Simulation summary

| Crystal | Space group | Theory | Onset of direct absorption at 1 per μm [eV] | Calculated onset above band gap [eV] | Onset of direct absorption at 10 per μm [eV] | Direct absorption at 589 nm [per μm] | Efficiency of an ideal solar cell 0.5 μm thick by direct absorption [%] |
|---|---|---|---|---|---|---|---|
| C14H13N3O6 | P2_1 | r2SCAN+rVV10 shifted to the HSE06 gap | 3.32 | 0.31 | 4.26 | 0.00 | 2.1 |